DFT results

r2SCAN+D3(BJ) gives titanium ditelluride (TiTe₂) [P6₃mc] (ε_biax = +4.5% in the (0001) plane, all other strains zero) an average distance from each atom to its closest neighbor of 2.799 Å, a min. Te–1NN distance of 2.796 Å and a first-shell Te bond distance (max.) of 2.804 Å.
Experiment gives CuAlSe2 (I-42d) a band gap of 2.6 eV. HSE predicts that CuAlSe2 [P63/mmc] has a theoretical minimum direct band gap of 2.149 eV.